Computed values

r²SCAN+rVV10//rev-vdW-DF2 run on NH3(ads) → NH2(ads) + H(ads) on Si-terminated C54-phase TiSi2(111) (remark: the same calculation in rev-vdW-DF2 missed its lab check) finished: activation barrier from the adsorbed reactant = 0.96 eV, energy of the transition state relative to the gas-phase reactant = 0.19 eV
rev-vdW-DF2 run on the reaction Ru(cyclo[C(CH2CH2)CHCHCHCH])* → Ru* + cyclo[C(CH2CH2)CHCHCHCH]* on Ru(10-11) (remark: this method missed its lab check; DFT didn't follow the whole path) finished: activation barrier from the adsorbed reactant = 1.40 eV